We ran DFT-PBEsol on rhombohedral SnPd5 (space group R32) and found that its V/N is 15.3 Å³ per atom.